DFT results

We ran DD-r2SCAN on the Si–Si complex (SiHf–SiHf) in monoclinic HfO2 (P21/c, #14) (spin magnetic moments of 0 and 1 μB in charge states -2 and -3, respectively, metastable in charge state -2) (remark: a lower electronic state was found; one charge is never the lowest (negative U); the pair isn't bound at some charges; such values missed their lab check) and found that its reorganisation energy λ for q = -2, starting at the q = -3 equilibrium geometry is 2.37 eV. When the F–Si complex (F_i–Si_C) in 4H-SiC (P63mc, #186) (at the h site of C, total magnetic moment 1 μ_B for q = 0 and 0 μ_B for q = -1) is calculated with DD-r2SCAN (remark: one charge is never the lowest (negative U); such values missed their lab check), the reorganisation energy λ for q = 0, starting at the q = -1 equilibrium geometry is 0.57 eV, the S (q = 0, from the q = -1 geometry) is 12, the 1D effective phonon energy ħΩ, charge 0, 0/-1 CCD is 44 meV, the reorganisation energy λ for q = -1, starting at the q = 0 equilibrium geometry is 0.74 eV, the S (q = -1, from the q = 0 geometry) is 13 and the 1D effective phonon energy ħΩ, charge -1, 0/-1 CCD is 52 meV. When C on O's site next to a vacancy of O in alpha-quartz SiO2 (P3221) (net spin 1 μB at charge -1 and 0 μB at charge -2) is calculated with DD-r2SCAN (remark: such values missed their lab check), the reorganisation energy λ for q = -1, starting at the q = -2 equilibrium geometry is 1.60 eV, the S (q = -1, from the q = -2 geometry) is 30, the 1D effective phonon energy ħΩ, charge -1, -1/-2 CCD is 47 meV, the reorganisation energy λ for q = -2, starting at the q = -1 equilibrium geometry is 1.60 eV, the S (q = -2, from the q = -1 geometry) is 29 and the 1D effective phonon energy ħΩ, charge -2, -1/-2 CCD is 49 meV. When interstitial F (F_i) in bixbyite In2O3 (Ia-3, #206) (spin-polarized, total moment 1 μB at charge state 0 and 0 μB at charge state -1) is calculated with r²SCAN (remark: such values missed their lab check), the reorganisation energy λ for q = -1, starting at the q = 0 equilibrium geometry is 1.52 eV. When the H–Ga complex (H_i–Ga_Al) in alpha-Al2O3 (spin magnetic moments of 0 and 1 μB in charge states +1 and 0, respectively, metastable in charge state +1) is calculated with HSE06 (remark: one charge is never the lowest (negative U); from an extrapolated curve; such values missed their lab check), the reorganisation energy λ for q = 0, starting at the q = +1 equilibrium geometry is 4.10 eV. We ran HSE06 on the vacancy–Zn complex (VGa–ZnGa) in wurtzite GaN (P63mc, #186) (spin magnetic moments of 2 and 1 μB in charge states -2 and -3, respectively, metastable in charge state -3) (remark: the pair isn't bound at some charges; such values missed their lab check) and found that its reorganisation energy λ for q = -2, starting at the q = -3 equilibrium geometry is 0.56 eV, its S (q = -2, from the q = -3 geometry) is 13, its 1D effective phonon energy ħΩ, charge -2, -2/-3 CCD is 36 meV, its reorganisation energy λ for q = -3, starting at the q = -2 equilibrium geometry is 0.64 eV, its S (q = -3, from the q = -2 geometry) is 14 and its 1D effective phonon energy ħΩ, charge -3, -2/-3 CCD is 39 meV. We ran HSE06 on Ni on Zr's site in monoclinic ZrO2 (P21/c) (net spin 2 μB at charge +2 and 1 μB at charge +1, in a metastable form at charge +2) (remark: the same atoms are lower as another defect; from an extrapolated curve; such values missed their lab check) and found that its reorganisation energy λ for q = +2, starting at the q = +1 equilibrium geometry is 1.02 eV and its S (q = +2, from the q = +1 geometry) is 26. We ran DD-r2SCAN on the vacancy–Be complex (VO–BeGa) in β-Ga2O3 (CN(Ga site) = 6 O at 2.00 Å on average, CN(O site) = 3 Ga at 1.87 Å on average, total moment 1 μ_B in the 0 charge state and 0 μ_B in the -1 charge state, using the metastable structure of the 0 charge state) (remark: one charge is never the lowest (negative U); such values missed their lab check) and found that its reorganisation energy λ for q = 0, starting at the q = -1 equilibrium geometry is 1.37 eV, its S (q = 0, from the q = -1 geometry) is 43, its 1D effective phonon energy ħΩ, charge 0, 0/-1 CCD is 27 meV, its reorganisation energy λ for q = -1, starting at the q = 0 equilibrium geometry is 1.52 eV, its S (q = -1, from the q = 0 geometry) is 39 and its 1D effective phonon energy ħΩ, charge -1, 0/-1 CCD is 34 meV. When the vacancy–Mg complex (VO–MgZn) in wurtzite ZnO (spin-polarized, total moment 0 μB at charge state +2 and 1 μB at charge state +1) is calculated with HISS (remark: one charge is never the lowest (negative U); the pair isn't bound at some charges; such values missed their lab check), the reorganisation energy λ for q = +2, starting at the q = +1 equilibrium geometry is 1.44 eV, the S (q = +2, from the q = +1 geometry) is 69, the 1D effective phonon energy ħΩ, charge +2, +2/+1 CCD is 19 meV, the 1D effective phonon energy ħΩ, charge +1, +2/+1 CCD is 18 meV and the luminescence band width at 0 K for capture of a hole by the defect with charge +1 is 0.45 eV. When an O interstitial (O_i) in A-type La2O3 (spin magnetic moments of 0 and 1 μB in charge states 0 and -1, respectively, metastable in charge state 0) is calculated with DD-r2SCAN (remark: a lower electronic state was found; one charge is never the lowest (negative U); such values missed their lab check), the reorganisation energy λ for q = 0, starting at the q = -1 equilibrium geometry is 2.95 eV. When a N substitutional (NC) in diamond (C) (spin-polarized, total moment 1 μB at charge state 0 and 0 μB at charge state -1) is calculated with DD-r2SCAN (remark: such values missed their lab check), the reorganisation energy λ for q = 0, starting at the q = -1 equilibrium geometry is 0.32 eV, the S (q = 0, from the q = -1 geometry) is 3.5, the 1D effective phonon energy ħΩ, charge 0, 0/-1 CCD is 91 meV, the reorganisation energy λ for q = -1, starting at the q = 0 equilibrium geometry is 0.33 eV, the S (q = -1, from the q = 0 geometry) is 3.6 and the 1D effective phonon energy ħΩ, charge -1, 0/-1 CCD is 90 meV. When Al on Ge's site next to In on Ge's site in diamond-cubic Ge (Fd-3m) (net spin 0 μB at charge 0 and 1 μB at charge -1) is calculated with HSE06 (remark: the pair isn't bound at some charges; such values missed their lab check), the reorganisation energy λ for q = 0, starting at the q = -1 equilibrium geometry is 0.09 eV, the S (q = 0, from the q = -1 geometry) is 6.0, the 1D effective phonon energy ħΩ, charge 0, 0/-1 CCD is 14 meV, the reorganisation energy λ for q = -1, starting at the q = 0 equilibrium geometry is 0.15 eV, the S (q = -1, from the q = 0 geometry) is 7.7 and the 1D effective phonon energy ħΩ, charge -1, 0/-1 CCD is 19 meV. When Au on Si's site next to S on Si's site in diamond cubic Si (Fd-3m) (net spin 1 μB at charge 0 and 0 μB at charge -1) is calculated with HISS (remark: such values missed their lab check), the reorganisation energy λ for q = 0, starting at the q = -1 equilibrium geometry is 0.16 eV, the S (q = 0, from the q = -1 geometry) is 9.4, the 1D effective phonon energy ħΩ, charge 0, 0/-1 CCD is 17 meV, the reorganisation energy λ for q = -1, starting at the q = 0 equilibrium geometry is 0.14 eV, the S (q = -1, from the q = 0 geometry) is 8.8 and the 1D effective phonon energy ħΩ, charge -1, 0/-1 CCD is 16 meV. When Ta incorporated on the Hf sublattice (TaHf) in ZrHfO4 (Pc, #7) (spin-polarized, total moment 2 μB at charge state -1 and 1 μB at charge state -2) is calculated with HISS (remark: one charge is never the lowest (negative U); from an extrapolated curve; such values missed their lab check), the reorganisation energy λ for q = -2, starting at the q = -1 equilibrium geometry is 2.11 eV and the S (q = -2, from the q = -1 geometry) is 83. When Mg on Al's site next to interstitial H in wurtzite AlN (P63mc) (net spin 0 μB at charge 0 and 1 μB at charge -1, in a metastable form at charge -1) is calculated with r²SCAN (remark: one charge is never the lowest (negative U); such values missed their lab check), the reorganisation energy λ for q = 0, starting at the q = -1 equilibrium geometry is 3.54 eV. We ran DD-r2SCAN on interstitial F next to interstitial F in InGaZnO4 (P2/m) (with its cations ordered, net spin 1 μB at charge -1 and 0 μB at charge -2, in a metastable form at charge -2) (remark: one charge is never the lowest (negative U); such values missed their lab check) and found that its reorganisation energy λ for q = -1, starting at the q = -2 equilibrium geometry is 1.23 eV, its S (q = -1, from the q = -2 geometry) is 36, its 1D effective phonon energy ħΩ, charge -1, -1/-2 CCD is 30 meV, its reorganisation energy λ for q = -2, starting at the q = -1 equilibrium geometry is 1.37 eV, its S (q = -2, from the q = -1 geometry) is 37 and its 1D effective phonon energy ħΩ, charge -2, -1/-2 CCD is 34 meV. We ran HSE06 on Au incorporated on the Ge sublattice (AuGe) in tetragonal GeO2 (spin-polarized, total moment 1 μB at charge state 0 and 2 μB at charge state -1) (remark: such values missed their lab check) and found that its reorganisation energy λ for q = 0, starting at the q = -1 equilibrium geometry is 1.13 eV, its S (q = 0, from the q = -1 geometry) is 15, its 1D effective phonon energy ħΩ, charge 0, 0/-1 CCD is 69 meV, its reorganisation energy λ for q = -1, starting at the q = 0 equilibrium geometry is 1.22 eV, its S (q = -1, from the q = 0 geometry) is 17 and its 1D effective phonon energy ħΩ, charge -1, 0/-1 CCD is 66 meV. We ran HISS on a Ga vacancy (VGa) in 3C-GaP (spin-polarized, total moment 2 μB at charge state -1 and 1 μB at charge state -2) (remark: such values missed their lab check) and found that its reorganisation energy λ for q = -1, starting at the q = -2 equilibrium geometry is 0.28 eV, its S (q = -1, from the q = -2 geometry) is 16, its 1D effective phonon energy ħΩ, charge -1, -1/-2 CCD is 17 meV, its reorganisation energy λ for q = -2, starting at the q = -1 equilibrium geometry is 0.36 eV, its S (q = -2, from the q = -1 geometry) is 19 and its 1D effective phonon energy ħΩ, charge -2, -1/-2 CCD is 18 meV. When O on As's site next to a vacancy of Ga in zinc-blende GaAs (F-43m) (net spin 1 μB at charge -1 and 0 μB at charge -2) is calculated with HISS (remark: such values missed their lab check), the reorganisation energy λ for q = -1, starting at the q = -2 equilibrium geometry is 0.24 eV, the S (q = -1, from the q = -2 geometry) is 18, the 1D effective phonon energy ħΩ, charge -1, -1/-2 CCD is 12 meV, the reorganisation energy λ for q = -2, starting at the q = -1 equilibrium geometry is 0.37 eV, the S (q = -2, from the q = -1 geometry) is 26 and the 1D effective phonon energy ħΩ, charge -2, -1/-2 CCD is 14 meV. When Ge incorporated on the Mg sublattice (GeMg) in MgO (Fm-3m, #225) (spin-polarized, total moment 1 μB at charge state +1 and 0 μB at charge state 0) is calculated with r²SCAN (remark: one charge is never the lowest (negative U); such values missed their lab check), the reorganisation energy λ for q = +1, starting at the q = 0 equilibrium geometry is 1.43 eV, the S (q = +1, from the q = 0 geometry) is 20, the 1D effective phonon energy ħΩ, charge +1, +1/0 CCD is 68 meV, the reorganisation energy λ for q = 0, starting at the q = +1 equilibrium geometry is 1.56 eV, the S (q = 0, from the q = +1 geometry) is 20 and the 1D effective phonon energy ħΩ, charge 0, +1/0 CCD is 73 meV.